DFT results

formula	symmetry	method	remark	bulk over shear modulus	longitudinal sound speed [km/s]	transverse sound speed [km/s]	mean sound speed [km/s]	Debye temperature [K]	minimum lattice thermal conductivity [W/(m K)]
V4CAs2	#55	DFT-r2SCAN	metallic, and in good metals electrons carry most of the heat	1.46	6.70	4.00	4.43	560	1.5
La3Ag2	#139	DFT-r2SCAN	metallic, and in good metals electrons carry most of the heat	1.98	3.06	1.68	1.87	180	0.37
CrSnS2	#166	DFT-r2SCAN	metallic, and in good metals electrons carry most of the heat	2.43	4.74	2.44	2.73	296	0.71
LaPt5Ga2	#71	DFT-r2SCAN	metallic, and in good metals electrons carry most of the heat	2.89	4.10	2.00	2.24	256	0.66
SrCa3Ni	#221	DFT-r2SCAN	metallic, and in good metals electrons carry most of the heat	1.74	4.17	2.38	2.64	238	0.45
In2GeSe	#122	r²SCAN+rVV10	-	2.35	3.82	1.99	2.23	216	0.46
ScNb4Ru5	#123	DFT-r2SCAN	metallic, and in good metals electrons carry most of the heat	4.39	5.45	2.28	2.57	305	0.88
MgCo3B2	P6422	DFT-r2SCAN	metallic, and in good metals electrons carry most of the heat	2.26	7.08	3.74	4.18	580	1.8
ferrotapiolite (iron(II) tantalate)	-	r²SCAN+U	-	2.33	6.30	3.29	3.68	484	1.4
CaRuN3	#10	DFT-r2SCAN	metallic, and in good metals electrons carry most of the heat	1.80	5.64	3.19	3.54	452	1.2
K2CeBr2Cl4	C2/m	r²SCAN+rVV10	-	3.31	2.49	1.16	1.30	123	0.27
Sc4CoRh2Pd	#166	DFT-r2SCAN	metallic, and in good metals electrons carry most of the heat	2.28	5.43	2.86	3.19	372	0.95
Ti6FePd	#12	DFT-r2SCAN	metallic, and in good metals electrons carry most of the heat	2.45	5.85	3.01	3.37	402	1.1
Sr2CrN3	#63	DFT-r2SCAN	metallic, and in good metals electrons carry most of the heat	2.13	5.90	3.17	3.54	416	1.1
tetragonal spinel manganese orthotitanate	-	r²SCAN+U	-	2.83	7.13	3.49	3.92	514	1.5
Ca4Au5Si2	P2/m	DFT-r2SCAN	metallic, and in good metals electrons carry most of the heat	2.86	3.35	1.64	1.84	194	0.46
thomsenolite (NaCaAlF6·H2O)	-	DFT-r2SCAN	-	2.02	6.24	3.40	3.80	522	1.5
BaAg2HfF8	#10	DFT-r2SCAN	-	2.93	3.20	1.55	1.74	205	0.55
La5Ta2O12	#12	DFT-r2SCAN	-	2.55	5.57	2.82	3.16	377	1.0
Ca3PtSi3	C2/m	DFT-r2SCAN	metallic, and in good metals electrons carry most of the heat	1.58	5.40	3.17	3.51	376	0.84
CaY2Rh3	P4/mmm	DFT-r2SCAN	metallic, and in good metals electrons carry most of the heat	2.55	4.47	2.27	2.54	279	0.68
Y8BiSb3Te4	R-3m	r²SCAN+rVV10	metallic, and in good metals electrons carry most of the heat	1.71	4.29	2.46	2.73	263	0.54
V-phase Nb4Ni4Si7	-	DFT-r2SCAN	metallic, and in good metals electrons carry most of the heat	1.77	7.38	4.19	4.65	588	1.6
VCrRuGa	#216	DFT-r2SCAN	metallic, and in good metals electrons carry most of the heat	1.88	6.17	3.44	3.83	480	1.3
Ti3Mn	#123	DFT-r2SCAN	metallic, and in good metals electrons carry most of the heat	2.75	6.02	2.98	3.35	401	1.1
Bi4Te5Se	C2/m	r²SCAN+rVV10	-	1.70	2.73	1.57	1.74	159	0.31
MnTa4C2S4	#10	DFT-r2SCAN	metallic, and in good metals electrons carry most of the heat	1.61	4.96	2.89	3.21	384	0.97
Hf4Fe3Ir	Pmmm	DFT-r2SCAN	metallic, and in good metals electrons carry most of the heat	2.21	4.46	2.37	2.65	312	0.80
Fe15Si	#221	DFT-r2SCAN	metallic, and in good metals electrons carry most of the heat	2.66	5.87	2.93	3.29	432	1.3
Sc6CP2Se3	C2/m	DFT-r2SCAN	metallic, and in good metals electrons carry most of the heat	1.42	6.64	4.00	4.42	497	1.2
Ni4PdAu	#216	DFT-r2SCAN	metallic, and in good metals electrons carry most of the heat	2.60	4.95	2.50	2.80	360	1.0
YScIr	Pnma	DFT-r2SCAN	metallic, and in good metals electrons carry most of the heat	4.99	3.82	1.52	1.72	183	0.49